DFT-HSE06 predicts that a H interstitial defect next to a H interstitial defect (H_i–H_i) in bixbyite Y2O3 (charge -1, spin 1/2, about C3 symmetry, nucleus: Y with 6 O at 2.29 Å and 1 H at 2.49 Å, 2.49 Å from the atom with the most spin) (remark: this charge is never the stable one; the isotropic part lacks core polarization) has a ⁸⁹Y HFC principal value (smallest in magnitude) of 5.74 MHz, a ⁸⁹Y HFC principal value (middle in magnitude) of 7.21 MHz and a ⁸⁹Y hyperfine A-tensor eigenvalue of largest magnitude of 7.21 MHz.
DFT-HSE06 gives Hf-site Y (YHf) in ordered Hf0.5Zr0.5O2 (space group Pc) (polar orthorhombic phase, Hf and Zr in alternate (001) planes, charge 0, spin 1/2, about C1 symmetry, nucleus: Y with 7 O at 2.15 to 2.43 Å, part of the defect, 4.66 Å from the atom with the most spin) (remark: a lower, rearranged state exists; the defect's images may have set the spin's place; the isotropic part lacks core polarization) a ⁸⁹Y HFC principal value (smallest in magnitude) of -1.36 MHz, a ⁸⁹Y HFC principal value (middle in magnitude) of -1.38 MHz and a ⁸⁹Y hyperfine A-tensor eigenvalue of largest magnitude of -5.76 MHz.